{"compound": "Mn2NbZr", "space_group": "I41/amd", "system": "moments aligned ferromagnetically", "method": "r2SCAN meta-GGA", "density of states within about 0.4 eV of the Fermi energy [states/eV per atom]": 0.716, "spin polarisation of the electronic states near the Fermi level [%]": -41.41, "maximum local spin moment [μB]": 0.487}
{"compound": "Zr4S2Se5Te", "space_group": "P3m1", "system": "-1.5% biaxial strain in the (0001) plane", "method": "r2SCAN+rVV10", "density of states within about 0.4 eV of the Fermi energy [states/eV per atom]": 0.185}
{"compound": "PtSrSbAs", "space_group": "P21/m", "method": "DFT (PBEsol)", "density of states within about 0.4 eV of the Fermi energy [states/eV per atom]": 0.340, "total energy with respect to the Amm2-ordered phase [meV atom⁻¹]": 2.988}
{"compound": "PtLu2", "space_group": "Pnma", "method": "DFT (PBEsol)", "density of states within about 0.4 eV of the Fermi energy [states/eV per atom]": 0.847}